DFT results

Within r2SCAN meta-GGA, the Ta-V-Ir-Co compound TaV3Ir2Co4 in Pmn21 is found to have a crystal density of 12.66 g/cc, a mean nearest-neighbour distance of 2.366 Å, a lattice constant a of 5.831 Å, a b-axis length of 6.543 Å and a cell parameter along the c axis of 6.561 Å.
Within r2SCAN meta-GGA, the Ag-Pt-Sn compound Ag5Pt5Sn2 in Pmmm is found to have a crystal density of 14.21 g/cc, a mean nearest-neighbour distance of 2.836 Å, a lattice constant a of 4.138 Å, a b-axis length of 4.145 Å, a cell parameter along the c axis of 11.93 Å and a ⟨d⟩ from the Pt site to its 12 NNs of 2.855 Å.
Within r2SCAN meta-GGA, Sr4Ga6O12S in I-43m (+0.75% biaxial strain in the (001) plane) is found to have a crystal density of 3.814 g/cc, a mean nearest-neighbour distance of 1.993 Å, a shortest bond length from O to its first coordination sphere of 1.841 Å, a longest O bond length in the first coordination shell of 1.844 Å and a (001) out-of-plane strain of -1.067 %.
the Hf-Zr-Pt-Bi compound HfZr2Pt4Bi4 in Aem2 was studied in r2SCAN meta-GGA, where its crystal density equals 12.15 g/cc, its mean nearest-neighbour distance equals 2.749 Å, its lattice constant a equals 9.233 Å, its b-axis length equals 9.232 Å and its cell parameter along the c axis equals 12.68 Å.
Within r2SCAN+D3(BJ), NbW3S3Se5 in P3m1 is found to have a crystal density of 7.918 g/cc, a mean nearest-neighbour distance of 2.495 Å, a lattice constant a of 3.283 Å, a cell parameter along the c axis of 25.51 Å and a ⟨d⟩ from the Nb site to its 6 NNs of 2.562 Å.
HfSi5C3Ge3 in P3m1 was studied in r2SCAN meta-GGA, where its crystal density equals 5.223 g/cc, its mean nearest-neighbour distance equals 2.092 Å, its lattice constant a equals 3.074 Å, its cell parameter along the c axis equals 22.25 Å and its ⟨d⟩ from the Hf site to its 10 NNs equals 2.964 Å.
the La-Co-Zn compound LaCoZn3 in Pm-3m was studied in DFT (PBEsol), where its crystal density equals 6.955 g/cc, its mean nearest-neighbour distance equals 2.462 Å, its lattice constant a equals 4.548 Å and its ⟨d⟩ from the La site to its 12 NNs equals 3.216 Å.
Within r2SCAN meta-GGA, CaLaMn4As4 (calcium lanthanum manganese arsenide) in P4/mmm is found to have a crystal density of 5.767 g/cc, a mean nearest-neighbour distance of 2.678 Å, a lattice constant a of 4.045 Å, a cell parameter along the c axis of 12.29 Å and a ⟨d⟩ from the Mn site to its 4 NNs of 2.538 Å.